the second intermediate in the aqueous cleavage of the Hf-O bond of Hf(OH)3-OTi(OH)3 (a cluster model of doped or mixed HfO2) by H3PO4 (3 further explicit waters, etchant at 1 mol/L, a path on which the metal first binds the new group; at this point: with the bond whole and a new group other than water on the metal) was studied in ωB97M-V/SMD//B3LYP-D4, where its Hf-O Wiberg bond order (bond to the leaving group) equals 0.52.
Within DD-PBE0 on HSE06 geometries, S on O's site next to Ti on Hf's site in monoclinic HfO2 (space group P21/c) (charge -2, spin 1, on the O site with 3 Hf at a mean 2.08 Å, about C1 symmetry, nucleus: O with 3 Hf at 2.10 to 2.19 Å and 1 Ti at 2.28 Å, 2.28 Å from the atom with the most spin) is found to have an isotropic ¹⁷O hyperfine coupling a of 1.78 MHz, an axial ¹⁷O hyperfine coupling b (A∥ = a + 2b) of -0.58 MHz and a net spin on the atom (in its Voronoi cell) of 0.029 electrons.
A Ga atom (with a share of the trapped electrons; neighbours O at 1.83, 1.90 and 1.90 Å; nearest metal In at 2.59 Å; 2.18 Å from the defect) at an O vacancy (charge 0; the missing O was bonded to 2 In, 1 Ga and 1 Zn; nearest metals In at 1.9 Å, Ga at 2.2 Å, Zn at 2.4 Å, In at 2.8 Å and Ga at 3.5 Å) in a-InGaZnO (In:Ga:Zn = 2:3:1) was studied in DFT (r2SCAN) (remark: such values missed their lab check; a learned potential made the glass), where its quadrupole coupling C_Q of ⁷¹Ga equals -16.1 MHz and its field-gradient asymmetry η equals 0.34.
Within r2SCAN+rVV10, an O vacancy near the interface of amorphous SiO2 on monolayer MoS2 (4.5 Å into the amorphous SiO2 from interface 1, total charge 0, reaction: Si-Si + H2O → Si-OH + H-Si) (remark: one path at one site in one model; may include a change elsewhere in the stack; the reactants have a lower arrangement; the products have a lower arrangement; only H's modes are counted; not checked against measurements) is found to have a zero-point correction to the forward barrier (with hydrogen) of -0.153 eV, a zero-point correction to the forward barrier (with deuterium) of -0.108 eV, a zero-point correction to the reverse barrier (with hydrogen) of -0.095 eV, a zero-point correction to the reverse barrier (with deuterium) of -0.067 eV, a zero-point correction to the reaction energy (with hydrogen) of -0.058 eV and a zero-point correction to the reaction energy (with deuterium) of -0.041 eV.
La substituting for W in amorphous WSi2 (average over sites) was studied in RPBE on r2SCAN geometries (remark: not checked against measurements; a learned potential made the glass; some hops differ from the host atom's; only 1 site gave a value; sites were chosen for an easy hop of the host's atom), where its activation energy of the vacancy hop relative to W's own (barrier difference less binding) equals -2.67 eV.
Within harmonic transition-state theory on r2SCAN+rVV10//rev-vdW-DF2, the reaction Si3H8* → SiH3SiH2SiH2* + H* on Si-terminated MnP-type RhSi(011) (axes b < a < c) precovered with 4.4 CH2CHCH2 per nm² (1.58 nm² cell) (remark: the same calculation in rev-vdW-DF2 missed its lab check on clean surfaces' barriers; a bond is so stretched that an adsorbate may be little more than its pieces; the layer rearranges into a higher form than its reference, and a lower one may exist) is found to have a log10 of the backward rate constant in s⁻¹ (300 °C, per site at unit coverages) of -14.0.
Within DFT (r2SCAN), a perfect crystal of fluorite NiSi2 (tensile strain along the normal of (111), 0 K, laterally clamped with no shear, minimum cell that admits no slip) (remark: not checked against measurements) is found to have an ideal tensile strength (the highest normal stress) of 29.1 GPa.
Within DFT (LDA), HfO2:(Ba,Ta) in the polar Pca2₁ phase, on 3.12% and 6.25% of cation sites respectively (zero pressure, single Hf29Ta2BaO64 SQS realization, uniform (no nucleation or domain walls) switching through the tetragonal phase) (remark: not checked against measurements) is found to have a switching barrier of 65.8 meV per formula unit, an energy of the reversed state relative to the start, with the dopants left in place of -6.8 meV per formula unit and a spontaneous polarization (half the charge switched along c) of 56.8 μC/cm².
thermal ALD of TiAl on Al-terminated γ-TiAl(110) from Ti(N(CH3)2)3Cp, then Al(N(CH3)2)3, then H2 (doses: 10 Pa for 2 s then 100 Pa for 10 s then 100 Pa for 10 s, with 5 s purges) was studied in a mean-field microkinetic model on optB88-vdW//rev-vdW-DF2 (worse than guessing on published processes) (remark: this model missed its lab check; the model has no sink for the precursor's carbon, so any that stays limits growth; saturation is unsure, as dense layers rebuild the surface; no growth of TiAl, with solid TiC favoured; that may be false, as this functional puts deposition too far uphill), where its net Al growth per cycle (400 °C) equals -0.0073 atoms/nm² and its net Ti growth per cycle (400 °C) equals 0.00 atoms/nm².
A Zn atom (bonded to 4 O and 1 H; to 4 O without the defect; 2.16 Å from the defect) at interstitial H (charge -1; as H on metal; nearest metals In at 1.8 Å, In at 2.1 Å, Zn at 2.2 Å, Zn at 2.4 Å and Zn at 3.2 Å) in a-InGaZnO (In:Ga:Zn = 1:1:4) was studied in DFT (r2SCAN) (remark: not checked against measurements; a learned potential made the glass; usually not the lowest form at this charge; without the cell's charged background, about 0.2 eV higher per unit of positive charge; with the core hole its sign may differ), where its initial-state Zn 1s binding-energy shift (relative to its element's mean in the defect-free film) equals -0.01 eV and its initial-state Zn 1s binding-energy shift (relative to the same atom without the defect) equals -0.04 eV.
rutile TiO2 with 2 Mg for Ti and 4 Sb for Ti in 12 formula units (lowest arrangement found, stress-free, space group Pmmn, the ideal rutile cell's axes a ≤ b, single domain at 0 K and fixed strain) was studied in DFT (PBEsol) (remark: the same calculation in r2SCAN+rVV10 missed its lab check; undoped rutile TiO2 comes out much too soft), where its mean static permittivity equals 36.7, its static permittivity along a equals 43.8, its static permittivity along b equals 43.8 and its static permittivity along c equals 22.5.
Within optB88-vdW//rev-vdW-DF2, the reaction (CH3)3CNH2* → CH3C(CH2)(CH3)NH2* + H* on Mo(110) precovered with 2.7 CH2CHCH2 per nm² (1.12 nm² cell) (remark: the same calculation in rev-vdW-DF2 missed its lab check on clean surfaces' barriers; any barrier to entering the layer is left out) is found to have an energy of the transition state relative to the gas-phase reactant of -0.33 eV.
Within r2SCAN-D4/SMD//B3LYP-D4, the aqueous oxidation of the Si-Si bond of SiH(SiH3)2-SiH3 (a cluster model of silicon) by HO2⁻ (no further explicit waters, etchant at 1 mol/L, multistep oxidation) (remark: this method missed its lab check; with so few waters the separated reactants lie too high, so the etchant seems too reactive) is found to have a Gibbs energy of the reactant complex relative to the separated reactants (25 °C) of 21.3 kJ/mol, a Gibbs energy of the intermediate relative to the separated reactants (adduct, 25 °C) of -16.3 kJ/mol, a Gibbs energy of the second transition state relative to the separated reactants (Si-O forms, Si-Si breaks and O-O breaks, 25 °C) of -16.1 kJ/mol and a Gibbs energy of the product complex relative to the separated reactants (25 °C) of -499.0 kJ/mol.
An added S atom (bonded to 2 Zn at 2.24 to 2.26 Å, 1 Al at 2.29 Å and 1 Ga at 2.31 Å; 0.1 Å into the amorphous Al2O3 from the interface) at an O vacancy with added S (charge 0; 0.1 Å into the amorphous Al2O3 from the interface) in a stack of all-amorphous Al2O3-on-InGaZn4O7 stack was studied in PBEsol ΔSCF on HSE06 geometries (remark: atoms' shifts narrowly missed their lab check; one small model of the interface; includes a wider rearrangement of the stack), where its core-level S 2p3/2 binding energy (on a scale that puts the mean O 1s line of the amorphous Al2O3 at 531 eV, calibrated to one measured line of each element) equals 161.93 eV.
An O atom (bonded to 1 In, 2 Ga and 1 Zn; 3.53 Å from the defect) at an O vacancy with one H 3.5 Å away (charge -1; as H on metal; the missing O was bonded to 3 In and 1 Ga; the metals nearest to the vacant site are In at 1.6 Å, In at 1.8 Å, In at 2.2 Å, Zn at 3.5 Å and Ga at 3.6 Å) in amorphous InGaZnO4 was studied in DFT (r2SCAN) (remark: such values missed their lab check; a learned potential made the glass; metals trap two of the electrons, and in HSE06 such forms are almost never as stable as charge +1), where its quadrupole coupling C_Q of ¹⁷O equals -2.40 MHz and its field-gradient asymmetry η equals 0.77.
A Ga atom (bonded to 4 O at 1.83 to 1.89 Å) in indium gallium oxide (amorphous, 1 In per 2 Ga) (quenched sample no. 4, free of defects) was studied in r2SCAN with semicore states (remark: such values missed their lab check; a learned potential made the glass), where its quadrupole coupling C_Q of ⁷¹Ga equals -20.5 MHz.